Simulation summary

formula & system & functional & remark & result \\
\hline
diamond (carbon) & substitutional beryllium dopant (Be$_\text{C}$), charge 0, spin 1, about Cs symmetry, nucleus: C with 3 C at 1.50 to 1.52 Å and 1 Be at 1.61 Å, 2.74 Å from the atom with the most spin & r2SCAN on HSE06 geometries & in a test radical the isotropic part was over 25% off the all-electron value & isotropic ¹³C hyperfine coupling a 7.19 MHz; axial ¹³C hyperfine coupling b (A∥ = a + 2b) 4.33 MHz \\
4H-silicon carbide & gold at the silicon position (Au$_\text{Si}$), 4H polytype, charge +1, spin 1, on the hexagonal site of Si, about Cs symmetry, nucleus: C with 4 Si at 1.88 to 1.89 Å, 6.38 Å from the atom with the most spin, mean of 3 alike & PBEsol on HSE06 geometries & the ground state is unsure & isotropic ¹³C hyperfine coupling a 5.89 MHz; axial ¹³C hyperfine coupling b (A∥ = a + 2b) 2.06 MHz; net spin on the atom (in its Voronoi cell) 0.038 electrons \\